{"compound": "m-HfO₂(001)/a-SiO₂ heterostructure", "system": "O vacancy with added N (charge +3; 0.6 Å into the amorphous SiO2 from the interface; nearest its centre are N at 0.0 Å, O at 1.2 Å and Si at 1.9 Å) in a stack", "method": "PBEsol on HSE06 geometries", "remark": "atoms' shifts narrowly missed their lab check; one small model of the interface; includes a wider rearrangement of the stack; atoms move off their sites; the atoms were relaxed in a higher electronic state", "initial-state O 1s binding-energy shift caused by the defect (one atom 1.2 Å from the defect's centre) [eV]": 3.21, "initial-state Si 2p binding-energy shift caused by the defect (one atom 1.9 Å from the defect's centre) [eV]": 1.25, "initial-state Hf 4f binding-energy shift caused by the defect (one atom 2.4 Å from the defect's centre) [eV]": 0.99, "initial-state O 1s binding-energy shift caused by the defect (one atom 2.6 Å from the defect's centre, the lower in value of 2 sorts there) [eV]": 1.03, "initial-state O 1s binding-energy shift caused by the defect (one atom 2.6 Å from the defect's centre, the higher in value of 2 sorts there) [eV]": 1.86, "initial-state O 1s binding-energy shift caused by the defect (one atom 2.7 Å from the defect's centre) [eV]": 1.82}